Bi2 F2 O1 S1 (Pmc21); r²SCAN+rVV10; m_e*: 0.74 m_e
C8H5BrCl3N3 (P21/m); r²SCAN+rVV10; m_e*: 3.40 m_e
Bi1 Cd1 Cl6 In1 (P-31c); r²SCAN+rVV10; m_e*: 1.10 m_e
monoclinic La2ZnMnO6; r²SCAN+U; m_e*: 2.20 m_e
Ge1 Li4 O6 Pt1 (C2); DFT-r2SCAN; m_e*: 3.70 m_e
Gd2O2(CN2) (P63/mmc); DFT-r2SCAN; m_e*: 6.00 m_e
Hf1 K2 O6 Te1 (Fm-3m); DFT-r2SCAN; m_e*: 0.44 m_e
C26H20N2O2S4 (P-1); r²SCAN+rVV10; m_e*: 6.50 m_e